Simulation summary

## gaseous SiF4(PMe3), name: tetrafluoro(trimethylphosphine)silicon
ωB97M-V without VV10//ωB97X-D3(BJ) results
permanent dipole moment (PDM): 7.07 D

## single gas-phase pair of neutral Nb and Sb atoms, lowest electronic state found, positive when Sb carries the partial positive charge
scalar-relativistic r²SCAN results
dipole moment at a separation of 2.4 Å: -3.96 D

## gaseous [Ti(SMe)4]2
PBE0-D3(BJ) results
dipole moment of the molecule, μ: 3.54 D
orbital energy of the HOMO: -6.36 eV
calculated E_gap (HOMO-LUMO): 3.72 eV
ZPE: 830.4 kJ mol⁻¹
molar entropy under standard conditions of pressure, 298 K: 852 J/(mol K)
harmonic wavenumber of the strongest infrared band: 412 cm-1

## gaseous AlMe2(NSi2H6), NSi2H6: disilylamido
PBE0-D3(BJ) results
dipole moment of the molecule, μ: 1.32 D
orbital energy of the HOMO: -7.60 eV
calculated E_gap (HOMO-LUMO): 7.01 eV
ZPE: 336.1 kJ mol⁻¹
molar entropy under standard conditions of pressure, 298 K: 450 J/(mol K)
harmonic wavenumber of the strongest infrared band: 941 cm-1